Computed values

Calculations on the V_Ir[0] defect (13-fold site) in TaIr3Al2 [No. 123] (24-atom supercell, referenced to the pure elements) with HSE06 (remark: doubtful: it includes the strain energy of another functional's geometry) yield a formation energy E_f of 3.3 eV.
With PBEsol, we obtain for the Cu_Ni[0] defect in NiCu2 [No. 164] (27-atom host supercell, Cu-rich regime) a formation energy E_f of 0.0 eV.
Calculations on the V_Se[0] defect (next to 3 Ga) in a sheet of InGa3Se3S (48-atom supercell, referenced to the pure elements) with optB88-vdW (remark: doubtful: it includes the strain energy of another functional's geometry) yield a formation energy E_f of 2.6 eV.
With r²SCAN, we obtain for a neutral In vacancy (site 6 of 7) in In7As6Sb [P1] (28-atom cell, from the pure elements) a formation energy E_f of 3.1 eV.
Calculations on the V_K[0] defect (12-fold site) in potassium iodate [No. 146] (40-atom supercell, referenced to the pure elements) with AM05 (remark: doubtful: it includes the strain energy of another functional's geometry) yield a formation energy E_f of 4.5 eV.
With r2SCAN+SOC, we obtain for a neutral Pd vacancy (next to 4 La and 8 Pd) in LaZrPd6 [P4/mmm] (32-atom cell, from the pure elements) (remark: doubtful: it includes the strain energy of another functional's geometry) a formation energy E_f of 1.3 eV.
With PBEsol, we obtain for the Zn_Hg[0] defect in Cd2HgZnS4 [No. 115] (32-atom supercell, referenced to the pure elements) a formation energy E_f of -1.2 eV.
Calculations on the Co_Pd[0] defect (next to 10 Co and 2 Pd) in Co5Pd3 [No. 139] (32-atom host supercell, Pd-rich regime) with PBEsol yield a formation energy E_f of -0.1 eV.